Simulation summary

crystal	symmetry	case	theory	remark	result
cubic diamond (C)	-	sulfur substitutional next to a sulfur substitutional (S(C)–S(C)), charge 0, C2h but nearly D3d symmetry	PBEsol at r2SCAN's lattice	-	bond length S-S (at the defect) 1.649 Å
zinc-blende ZnS	F-43m, #216	sulfur-on-zinc antisite defect (S(Zn)), Cs-symmetric defect, net charge +2	HSE06 at r2SCAN's lattice	the structure may be metastable in r2SCAN; the ground state's spin is unsure; the defect has a further local mode, which wasn't calculated	bond length S-S (the shortest at the defect, 64-site cell, one k-point) 1.987 Å